[rigid-ion Morse (force field)] Ba2Zr2Ge3O12 (space group R-3): K0 = 152 GPa
[PBE] Fe2HfSi2 (space group Pbcm): largest on-site spin moment = 1.390 Bohr magnetons